Computed values

CuSc₂B₄O₁₀ in P2₁/c, at 600 K
functional: r²SCAN
lattice thermal conductivity: 4.3 W/(m·K)
lattice thermal conductivity without isotope scattering: 4.4 W/(m·K)
lattice thermal conductivity including grain-boundary scattering (100 nm grains): 3.8 W/(m·K)
lattice thermal diffusivity α_L: 1.0 mm²/s
volumetric heat capacity at constant volume: 4.13 MJ/(m³ K)
anharmonic phonon line width in % of frequency (heat-capacity-weighted average): 2.7

Rb2PtI6 in Fm-3m
functional: r2SCAN+rVV10 and r2SCAN
band center of the strongest IR absorption: 50 cm⁻¹
integrated intensity of the strongest infrared absorption band: 157 km/mol
total infrared intensity: 244 km/mol
highest polar LO phonon frequency: 184 cm⁻¹

MgFe₂O₅ in Cmcm
functional: r2SCAN+U
single-axis rms displacement u_rms (Mg, 298 K): 0.075 Å
single-axis rms displacement u_rms (Fe, 298 K): 0.065 Å
single-axis rms displacement u_rms (O, 298 K): 0.085 Å

Ca₂ZnSnO₅ in Cmc2₁, at 300 K
functional: r²SCAN
frequency at 50% cumulative lattice thermal conductivity for 100 nm grains: 107 cm⁻¹
frequency at 90% cumulative lattice thermal conductivity for 100 nm grains: 258 cm⁻¹

Mo₂N in Pmmn
functional: r²SCAN
ħΩ_p: 4.3 eV
root-mean-square Fermi velocity: 0.51 ×10⁶ m/s
density of states at the Fermi level for both spins: 0.33 per eV per atom
electron–phonon coupling constant λ: 0.44
electron-phonon coupling parameter for transport: 0.47
phonon energy ħω where cumulative λ_tr(ω) reaches λ_tr/2: 25 meV

Mg₃NiO₄ in Pm3̄m, O(1s) photoemission peak, reference: IrO2, in space group 136
functional: r²SCAN
E_B referred to the valence-band maximum (VBM): 528.96 eV
chemical shift of the core level: -1.04 eV
core-level binding energy shift due to initial-state effects: -3.07 eV
screening contribution to the core-level shift: 2.03 eV

B₂CS in I4̄2d, holes
functional: HSE06+SOC
Seebeck coefficient S at T = 900 K and doping concentration 1e+18 cm⁻³: 630 μV/K
Seebeck coefficient S at T = 900 K and doping concentration 1e+19 cm⁻³: 432 μV/K
Seebeck coefficient S at T = 900 K and doping concentration 1e+20 cm⁻³: 243 μV/K
Seebeck coefficient S at T = 900 K and doping concentration 1e+21 cm⁻³: 102 μV/K

In2BP3O12 in P63/m
functional: r²SCAN
frequency-pressure slope of the highest phonon mode: 7.7 cm-1/GPa
−∂ln ν/∂ln V for the topmost phonon mode: 0.37
minimum of −∂ln ω_i/∂ln V over modes with ω_i ≥ 50 cm-1: -1.6
bulk modulus: 67 GPa